crystal  symmetry  observed  theory  result
C₁₂H₁₈CuN₄O₄  P2₁  -  r²SCAN+rVV10 shifted to the HSE06 gap  refractive index at long wavelengths 1.71; electronic permittivity 2.94; refractive index at 589 nm 1.75; birefringence at long wavelengths 0.094; birefringence at 589 nm 0.107; Abbe number 29
Ce(HCO2)3  R3m  -  r²SCAN+U shifted to the HSE06 gap  refractive index at long wavelengths 1.66; electronic permittivity 2.75; refractive index at 589 nm 1.67; birefringence at long wavelengths 0.013; birefringence at 589 nm 0.016; Abbe number 62
LiNbI₆  C2/m  -  r²SCAN+rVV10 shifted to the HSE06 gap  refractive index at long wavelengths 3.00; electronic permittivity 9.00; refractive index at 589 nm 2.92; birefringence at long wavelengths 0.246; birefringence at 589 nm 0.910; onset of direct absorption at 1 per μm 1.10 eV
RhTe₆Br₃  R3̄c  -  r²SCAN+rVV10 shifted to the HSE06 gap  refractive index at long wavelengths 3.40; electronic permittivity 11.5; refractive index at 589 nm 4.67; birefringence at long wavelengths 0.266; birefringence at 589 nm 0.320; onset of direct absorption at 1 per μm 1.91 eV
C₁₀H₇F₂N₃O  P1̄  -  r²SCAN+rVV10 shifted to the HSE06 gap  refractive index at long wavelengths 1.75; electronic permittivity 3.06; refractive index at 589 nm 1.79; birefringence at long wavelengths 0.343; birefringence at 589 nm 0.395; Abbe number 22
Na₂TlCl₅  Cmcm  -  r²SCAN+rVV10 shifted to the HSE06 gap  refractive index at long wavelengths 1.77; electronic permittivity 3.15; refractive index at 589 nm 1.86; birefringence at long wavelengths 0.131; birefringence at 589 nm 0.193; onset of direct absorption at 1 per μm 2.73 eV
LiAg₂SbCl₆  R3  -  r²SCAN shifted to the HSE06 gap  refractive index at long wavelengths 2.04; electronic permittivity 4.18; refractive index at 589 nm 2.12; birefringence at long wavelengths 0.040; birefringence at 589 nm 0.046; Abbe number 17
1T-titanium disulfide  P3̄m1  refractive index 3.79 (at 589 nm, only one index listed), electronic permittivity 13.7 (in the basal plane, infrared reflectivity)  r²SCAN+rVV10 shifted to the HSE06 gap  refractive index at long wavelengths 3.74; electronic permittivity 14.0; refractive index at 589 nm 4.40; birefringence at long wavelengths 0.906; birefringence at 589 nm 1.138; onset of direct absorption at 1 per μm 1.16 eV